Computed values

* initially clean Rh(111) after adsorption of 8.0 H atoms per nm², reaction H(g) → H(surface), surface area of 0.75 nm² per cell: RPBE//r2SCAN+rVV10 (remark: r2SCAN+rVV10 missed its lab check; its electronic state is in doubt; r2SCAN+rVV10's magnetism here may be an artefact) mean reaction energy (from zero up to this coverage) -2.64 eV
* gas-phase EI fragmentation PH2(SiH3) + e⁻ → [PH(SiH3)]⁺ (rearrangement ion) + H + 2e⁻: r2SCAN-D4//ωB97X-D3(BJ) (remark: not checked against measurements) thermochemical threshold energy at 0 K 11.14 eV
* SiHI adsorbed on Si-terminated IrSi(011) (axes b < a < c): rev-vdW-DF2 (remark: this method missed its lab check) formation energy (against SiH4(g), HI(g) and H2(g)) -2.48 eV
* the Mo2N (fcc metal with ordered N in half of its octahedral holes)(001) / fcc Ir(111) junction, listed from the bottom up, matched at 6:17 surface cells, strained by up to 1.6%, each crystal's close-packed rows turned from the last one's by 4°: r2SCAN + Landauer transport (remark: this method missed its lab check on sharp joins of pure metals; an idealized interface; may not be converged; it has moments that may be an artifact; a lower structure may exist) specific resistance 2.36 fΩ m², mean electron reflection probability (incident from the lower Mo2N) 57.7 %, mean electron reflection probability (incident from the upper Ir) 84.2 %, Landauer conductance per area 0.3005 ×10¹⁵ S/m²
* scandium-doped AlN, hexagonal BN-like polymorph with planarity enforced, 25% cation-site doping, wz (0001) in-plane lattice, ε∥ = -1%, 1 SQS, Al36Sc12N48: HSE06 on r2SCAN+rVV10 geometries (remark: not checked against measurements) energy relative to the wurtzite film 353.1 meV per formula unit
* gas-phase reaction GeCpMe3 → GeCpMe2 + Me: PBE0-D3(BJ) Ge-C distance to the leaving ligand in the reactant 1.951 Å, total Wiberg-Mayer bond order to the leaving ligand 0.91, relaxed force constant of the bond that breaks 256 N/m, Bader charge on the leaving ligand in the reactant -0.39 e, electronic dissociation energy to unrelaxed fragments 373 kJ/mol
* Si2ON2 (Cmc21, no. 36), selenium-on-nitrogen substitution: r2SCAN with HSE06 band edges (remark: a further charge may be stable; this method missed its lab check) highest stable charge 1 e, lowest stable charge -3 e
* an O vacancy holding one H in amorphous In-Zn oxide (In:Zn = 2:1), Fermi level at the conduction band minimum, against ½O2 and ½H2: HISS (remark: a learned potential made the glass; not checked against measurements; some of its traps are shallow in r2SCAN, and may ionise in a larger cell) standard deviation over sites of the formation energy (charge -1) 0.76 eV
* (0001) surface of β-Si3N4 covered by 6.0 NH2 and 6.0 NH per nm², reaction N-H* + MoCl5 → N-MoCl4* + HCl (first ligand exchange), A = 1.50 nm² per surface cell: r2SCAN+rVV10 (remark: not checked against measurements) adsorption energy before reaction (negative if bound) -1.50 eV, reaction energy (from the separated reactants to the adsorbed products, before desorption) -1.10 eV
* α-quartz SiO2 (P3221), B on Si's site next to P on Si's site, charge -1, spin 1/2, about C1 symmetry, nucleus: B with 4 O at 1.46 to 1.49 Å, part of the defect, 2.83 Å from the atom with the most spin: r2SCAN on HSE06 geometries (remark: this charge is never the stable one) quadrupole coupling eQVzz/h of ¹¹B 0.31 MHz, net spin on the atom (in its Voronoi cell) -0.001 electrons
* junction of (0001)-oriented hcp ruthenium with (110)-oriented bcc molybdenum, lowest in energy among 3 small supercells, in bottom-up order, commensurate at 15:14 surface cells, at most 1.4% strain, 11° relative rotation of close-packed rows, roughly 50% of atoms randomly interchanged between the two interfacial monolayers: DFT (r2SCAN) (remark: this method missed its lab check; the mixing is imposed, and needn't be stable) work of adhesion (between the lower Ru and the upper Mo, including the energy of unmixing) 4.91 J/m²
* one added water molecule (whole or as two hydroxyls) in amorphous In-Ga-Zn oxide (In:Ga:Zn = 5:1:3), at a site beside a void where it rests at charge 0 as two hydroxyls, with O bonded to In at 2.11 Å, Zn at 2.12 Å, In at 2.28 Å, and O bonded to Zn at 2.13 Å, In at 2.28 Å, Zn at 2.37 Å, Zn at 2.50 Å: DD-PBE0 (remark: a learned potential made the glass; not checked against measurements, and a related check on crystals missed; one site in one model) energy as two hydroxyls less that as the whole molecule -0.94 eV
* initially bare wurtzite ZnO(10-10), after replacing 4.5 O per nm² by 2 F each, 1.34 nm² cell: r2SCAN+rVV10 (remark: from a provisional projection) mean F-Zn ICOHP (added F bonded to 3 Zn) -1.20 eV, mean F-Zn bond order ICOBI (added F bonded to 3 Zn) 0.13
* HfSiO4 in the amorphous state, reaction Si-O + H2 → Si-H + H-O of one molecule with one Si-O bond, for one 1.62 Å Si–O bond chosen for a low-energy transition state, attacked Si bonded to 4 O, leaving O bonded to 1 Si and 2 Hf at 98° and 155° to that bond: r2SCAN on r2SCAN+rVV10 geometries (remark: not checked against measurements; a learned potential made the glass; the search is unsure in glasses with a metal) energy of the molecule beside the bond before it reacts (relative to the free gas and the empty glass) 0.30 eV
* Pca2₁ Hf0.5Zr0.5O2 with La on 6.25% and Ta on 6.25% of the cation sites, mechanically free, single Hf14Zr14La2Ta2O64 SQS, monodomain, long axis as 1, polarization as 3, sign of P taken from the fluorite reference: hybrid DFT (HSE06) (remark: not checked against measurements) elastic constant C44 88 GPa, elastic constant C55 77 GPa, elastic constant C66 117 GPa
* reaction Pt(MeCp)(CH3)3* → Pt(MeCp)(CH2)(CH3)2* + H* on Si-terminated PtSi(011) (axes b < a < c): harmonic transition-state theory on rev-vdW-DF2 (remark: this method missed its lab check on barriers) log10 of the forward rate constant in s⁻¹ (200 °C) -2.2, log10 of the forward rate constant in s⁻¹ (300 °C) 0.4, log10 of the forward rate constant in s⁻¹ (400 °C) 2.2, log10 of the backward rate constant in s⁻¹ (300 °C, per site at unit coverages) -14.1, log10 of the reaction probability per collision from the gas (300 °C) -9.4
* clean (0001) facet of Ru, reaction Hf(NMe2)4 → C8H23HfN4* + H* (by C-H scission; Hf(NMe2)4 = tetrakis(dimethylamido)hafnium) at a full inhibitor layer of isopropanol (bound by iPrOH → C3H7O* + ½ H2; 3.8 per nm²), A = 1.57 nm² per cell: optB88-vdW//r2SCAN+rVV10 (remark: not checked against measurements; the inhibitors move aside, over an unknown barrier) reaction energy (from the separated reactants to the adsorbed products) -0.06 eV
* 4-atom Rh cluster on the bare α-MoO3(010) surface, most stable structure that is 3D or stands on the surface: r2SCAN+rVV10 (remark: an atom lies within the surface) shortest Rh-Rh distance within the cluster 2.66 Å, shortest distance to a surface O atom 1.95 Å, net Bader charge on the cluster 2.36 e, net Hirshfeld spin moment on the cluster 1.7 μB, adhesion energy against the free cluster frozen in this shape (positive if bound) 9.95 eV
* dissociative electron capture by B(OH)2 in the gas phase giving B(OH) + OH⁻: r2SCAN-D4//ωB97X-D3(BJ) (remark: not checked against measurements) thermochemical threshold energy at 0 K 2.86 eV
* β-phase Ga2O3 (C2/m) at a doping level of 3.2×10²¹ cm⁻³ (Sn substituting for 8.33% of the Ga atoms), periodic array of neutral dopants, site beside 6 O, at the undoped r2SCAN lattice, site symmetry m: DFT (r2SCAN) (remark: the same calculation in HSE06 missed its lab check) change from spin-orbit coupling in the optical effective mass (undoped host with as many electrons in rigid bands) 0.0 %
* *CH3CN → *CH2CN + *H on the Al/Co-terminated CoAl(110) facet: r2SCAN+rVV10//rev-vdW-DF2 (remark: not checked against measurements; the slab's lower magnetic state isn't used) reaction energy (each species adsorbed separately) 0.47 eV
* gaseous MoCl4(OtBu), name: (tert-butoxo)tetrachloromolybdenum: ωB97M-V without VV10//ωB97X-D3(BJ) (remark: not checked against measurements) mean static electronic polarizability 23.7 Å³
* non-polar orthorhombic (Pbcn) HfO2 with Si on 6.25% of the cation sites, clamped to the polar phase's (001) plane at -1% biaxial strain, in its own lowest orientation, one quasi-random Hf30Si2O64 cell: HSE06 on r2SCAN+rVV10 geometries (remark: not checked against measurements) energy relative to the polar Pca21 film -27.9 meV per formula unit
* Ga2O3 in the amorphous state, Ga atom (neighbours O at 1.91, 1.92, 1.99 and 2.16 Å; nearest metal Ga at 2.98 Å; 2.01 Å from the defect) with the most spin in its sphere at an O vacancy holding one H (charge 0; as H on metal; the missing O was bonded to 3 Ga; nearest metals Ga at 1.9 Å, Ga at 2.0 Å, Ga at 2.4 Å, Ga at 3.4 Å and Ga at 3.6 Å): LAK on r2SCAN geometries (remark: a learned potential made the glass; it may ionize in a larger cell; this form is never the stable one in HSE06) net s spin on the atom (in its PAW sphere) 0.221 electrons, net p spin on the atom (in its PAW sphere) 0.082 electrons, net d spin on the atom (in its PAW sphere) 0.000 electrons
* Si(001)-(2×1)-Cl surface, reaction GeH4(g) + Cl* → GeH3* + HCl(g) (exchange with a surface group; the two bonds swap partners) at a surface Si atom, A = 2.36 nm² per surface cell: transition-state theory on ωB97M-V//r2SCAN+rVV10 (remark: not checked against measurements) log10 of the rate of crossing the barrier in s⁻¹ (from the gas at 1 Torr, per free site, 400 °C) -10.6, log10 of the rate of crossing the barrier in s⁻¹ (from the gas at 1 Torr, per free site, 600 °C) -7.4, log10 of the rate of crossing the barrier in s⁻¹ (from the gas at 1 Torr, per free site, 800 °C) -5.4, log10 of the rate of crossing the barrier in s⁻¹ (from the gas at 1 Torr, per free site, 1000 °C) -3.9
* zinc-blende GaAs (F-43m), vacancy of Ga, charge 0, spin 3/2, about C3v symmetry: PBEsol on HSE06 geometries (remark: not a gapped ground state in this method) net spin on all the As atoms 2.48 electrons, net spin on all the Ga atoms 0.52 electrons
* Ni3Si (Pm-3m), off-center C on Si's site: DFT (PBEsol) (remark: not checked against measurements) formation energy relative to that of C's most stable site (extreme Ni-rich limit, where a native defect costs no energy) 0.61 eV, formation energy relative to that of C's most stable site (extreme Si-rich limit, where a native defect costs no energy) 2.42 eV, formation energy relative to that of C's most stable site (chemical potentials midway between their two extremes) 1.52 eV
* CH3CCHC/Co(0001): rev-vdW-DF2 shortest bond from adsorbate C to surface Co 1.83 Å, longest C-C bond length within the adsorbate 1.52 Å, longest C-H bond length within the adsorbate 1.12 Å
* rutile TiO2, (101) film strained 25% of the way to the lattice of SnO2, space group P1: r2SCAN+rVV10 (remark: not checked against measurements; its symmetry isn't settled) strain energy relative to the stress-free cell 9.1 meV per formula unit, mean in-plane stress (positive if tensile) 3.9 GPa, strain imposed on the film's plane through the basal lattice constant (positive if tensile) 0.89 %, strain imposed on the film's plane through lattice constant c (positive if tensile) 2.12 %
* gas-phase ion-pair formation e⁻ + AlMeI → AlI⁺ + CH3⁻ + e⁻: CCSD(T)//ωB97X-D3(BJ) (remark: not checked against measurements) thermochemical threshold energy at 0 K 10.16 eV
* Sn substituting for Ni at the Σ3 (112)[1-10] symmetric tilt grain boundary in CsCl-type NiAl, 1.24 at/nm² of solute: DFT (r2SCAN) (remark: not checked against measurements) segregation energy from the same sort of site in bulk NiAl (negative if bound) (most stable site) -0.76 eV
* corundum (Al2O3), lithium-on-aluminum substitution: DFT (r2SCAN) distance from the Li atom to its nearest neighbour, O (charge -1) 1.83 Å, displacement of the Li atom from the lattice site (charge -1) 0.26 Å